First-principles data

Ti in place of one Si atom 0.5 Å below the Si/Ti-terminated C54-TiSi2(131) surface (axes a < b < c) was studied in r2SCAN+rVV10 on rescaled rev-vdW-DF2 geometries (remark: the same calculation in rev-vdW-DF2 missed its lab check on pure metals), where its E_sub (Ti replacing Si, solid Ti and Si as references) equals -0.18 eV and its solute segregation energy (zero at the corresponding site 4.6 Å deep, negative where this site is more stable) equals -1.02 eV. In in place of one Mo atom in the top plane of the Mo(110) surface was studied in rev-vdW-DF2 (remark: this method missed its lab check on pure metals), where its ΔE_sub (In from InH₃(g) − 3/2 H₂(g), Mo to Mo(s)) equals -3.28 eV and its solute segregation energy (zero at the corresponding site 4.4 Å deep, negative where this site is more stable) equals -2.19 eV. Within rev-vdW-DF2, a single In dopant replacing a host atom 2.2 Å under the Nb(110) surface (remark: this method missed its lab check on pure metals) is found to have a ΔE_sub (In from InH₃(g) − 3/2 H₂(g), Nb to Nb(s)) of -1.77 eV and a solute segregation energy (zero at the corresponding site 4.6 Å deep, negative where this site is more stable) of 0.49 eV. one iodine atom replacing aluminum in the outermost plane of the aluminum-terminated (110) face of gamma-TiAl (Miller indices refer to the four-atom cell) was studied in RPBE on rescaled rev-vdW-DF2 geometries (remark: the same calculation in rev-vdW-DF2 missed its lab check on pure metals), where its substitution energy of I for Al (I referenced to gas-phase HI minus ½ H₂, Al to solid Al) equals -0.28 eV and its solute segregation energy (zero at the corresponding site 5.5 Å deep, negative where this site is more stable) equals -3.26 eV. Within r2SCAN+rVV10 on rescaled rev-vdW-DF2 geometries, silver incorporated at one Si lattice site 0.5 Å beneath the Si-terminated (112) surface of MoSi₂ (tetragonal) (remark: the same calculation in rev-vdW-DF2 missed its lab check on pure metals) is found to have an E_sub (Ag replacing Si, solid Ag and Si as references) of 0.66 eV and a solute segregation energy (zero at the corresponding site 4.4 Å deep, negative where this site is more stable) of -2.55 eV. one O atom replacing one Al atom 1.1 Å under the Al-terminated (110) face of Al₃Ta (off-site relaxation of O) was studied in rev-vdW-DF2 (remark: this method missed its lab check on pure metals; metastable, as a structure with a displaced host atom lies lower), where its E_sub (O from H₂O(g) − H₂(g), Al to Al(s)) equals 0.88 eV and its solute segregation energy (zero at the corresponding site 4.0 Å deep, negative where this site is more stable) equals -1.00 eV. substitutional W at the Al site 4.1 Å below the Al/Co-terminated CoAl(110) surface was studied in RPBE on rescaled rev-vdW-DF2 geometries (remark: the same calculation in rev-vdW-DF2 missed its lab check on pure metals), where its E_sub (W replacing Al, solid W and Al as references) equals 1.47 eV. Within r2SCAN+rVV10 on rescaled rev-vdW-DF2 geometries, a single C-for-Si substitution 3.0 Å under the mixed Co–Si termination of CoSi(100) (off-site relaxation of C) (remark: the same calculation in rev-vdW-DF2 missed its lab check on pure metals; the slab may have a lower magnetic state; the clean slab may be magnetic) is found to have a substitutional defect formation energy (μ_C from gaseous CH₄ minus 2 H₂, μ_Si from bulk solid Si) of 5.13 eV. Within rev-vdW-DF2, Si-doped Ru(101̄1) (one substitutional Si in the topmost layer) (remark: this method missed its lab check on pure metals) is found to have an E_sub (Si replacing Ru, solid Si and Ru as references) of -1.79 eV and a solute segregation energy (zero at the corresponding site 4.4 Å deep, negative where this site is more stable) of -1.45 eV. a single Ru dopant replacing a host atom 1.8 Å under the Rh(100) surface was studied in RPBE on rescaled rev-vdW-DF2 geometries (remark: the same calculation in rev-vdW-DF2 missed its lab check on pure metals), where its E_sub (Ru replacing Rh, solid Ru and Rh as references) equals -0.06 eV and its solute segregation energy (zero at the corresponding site 3.7 Å deep, negative where this site is more stable) equals -0.13 eV. Within RPBE on rescaled rev-vdW-DF2 geometries, substitutional Mo on the Ni site 0.7 Å below the Ni-terminated δ-Ni₂Si(100) surface (unit cell with b < a < c) (remark: the same calculation in rev-vdW-DF2 missed its lab check on pure metals; the clean slab may be magnetic) is found to have a Mo-on-Ni substitutional formation energy E_form with chemical potentials from the elemental solids (Ni ferromagnetic) of 1.85 eV. substitutional W at the Ni site 0.5 Å below the Ni/Si-terminated NiSi(111) surface (unit cell with b < a < c) was studied in rev-vdW-DF2 (remark: this method missed its lab check on pure metals), where its W-on-Ni substitutional formation energy E_form with chemical potentials from the elemental solids (Ni ferromagnetic) equals 2.26 eV and its solute segregation energy (zero at the corresponding site 4.0 Å deep, negative where this site is more stable) equals 0.36 eV. Within RPBE on rescaled rev-vdW-DF2 geometries, one I atom replacing one Si atom 2.7 Å under the Si-terminated (011) face of IrSi (unit cell with b < a < c) (remark: the same calculation in rev-vdW-DF2 missed its lab check on pure metals; a whole plane shifted sideways, so it may depend on the slab's size) is found to have a substitution energy of I for Si (I referenced to gas-phase HI minus ½ H₂, Si to solid Si) of 4.52 eV. Within rev-vdW-DF2, a single B dopant replacing a host atom 1.8 Å under the Ir(100) surface (off-site relaxation of B) (remark: this method missed its lab check on pure metals; the real surface reconstructs, unlike this one) is found to have a ΔE_sub (B from BH₃(g) − 3/2 H₂(g), Ir to Ir(s)) of -0.90 eV and a solute segregation energy (zero at the corresponding site 3.8 Å deep, negative where this site is more stable) of -1.58 eV. Within rev-vdW-DF2, substitutional Sc at a top-layer Al site of the Al/Ni-terminated NiAl(110) surface (remark: this method missed its lab check on pure metals) is found to have an E_sub (Sc replacing Al, solid Sc and Al as references) of -0.26 eV and a solute segregation energy (zero at the corresponding site 4.2 Å deep, negative where this site is more stable) of -0.73 eV. a single Sb dopant replacing a host atom 4.5 Å under the Ti(0001) surface was studied in BEEF-vdW on rescaled rev-vdW-DF2 geometries (remark: the same calculation in rev-vdW-DF2 missed its lab check on pure metals; magnetic, but relaxed without spin), where its ΔE_sub (Sb from SbH₃(g) − 3/2 H₂(g), Ti to Ti(s)) equals -2.55 eV. Within r2SCAN+rVV10 on rescaled rev-vdW-DF2 geometries, Al in place of one Ti atom 4.2 Å below the TiN(100) surface (remark: the same calculation in rev-vdW-DF2 missed its lab check on pure metals) is found to have an E_sub (Al replacing Ti, solid Al and Ti as references) of 1.64 eV. Sb in place of one Si atom 1.4 Å below the Si-terminated MnP-type RhSi(011) surface (axes b < a < c, Sb relaxes off the site) was studied in r2SCAN+rVV10 on rescaled rev-vdW-DF2 geometries (remark: the same calculation in rev-vdW-DF2 missed its lab check on pure metals), where its ΔE_sub (Sb from SbH₃(g) − 3/2 H₂(g), Si to Si(s)) equals -0.51 eV and its solute segregation energy (zero at the corresponding site 4.2 Å deep, negative where this site is more stable) equals -0.55 eV. Within BEEF-vdW on rescaled rev-vdW-DF2 geometries, S substituting for one Ru atom at a depth of 1.3 Å in Al-terminated RuAl(100) (remark: the same calculation in rev-vdW-DF2 missed its lab check on pure metals; metastable, as the impurity lies over 1 eV lower away from the site) is found to have an E_sub (S from H₂S(g) − H₂(g), Ru to Ru(s)) of 2.04 eV and a solute segregation energy (zero at the corresponding site 4.3 Å deep, negative where this site is more stable) of 0.34 eV. Ga in place of one W atom 1.2 Å below the Si-terminated tetragonal WSi2(112) surface (Ga relaxes off the site) was studied in rev-vdW-DF2 (remark: this method missed its lab check on pure metals), where its ΔE_sub (Ga from GaH₃(g) − 3/2 H₂(g), W to W(s)) equals 0.60 eV and its solute segregation energy (zero at the corresponding site 5.1 Å deep, negative where this site is more stable) equals -1.06 eV. Mg in place of one Si atom in the top plane of the Si-terminated TaSi2(10-12) surface was studied in RPBE on rescaled rev-vdW-DF2 geometries (remark: the same calculation in rev-vdW-DF2 missed its lab check on pure metals), where its E_sub (Mg replacing Si, solid Mg and Si as references) equals 1.06 eV and its solute segregation energy (zero at the corresponding site 4.2 Å deep, negative where this site is more stable) equals -0.50 eV. Mo in place of one Al atom 4.0 Å below the Al-terminated Al3Ti(110) surface was studied in RPBE on rescaled rev-vdW-DF2 geometries (remark: the same calculation in rev-vdW-DF2 missed its lab check on pure metals), where its E_sub (Mo replacing Al, solid Mo and Al as references) equals 0.78 eV.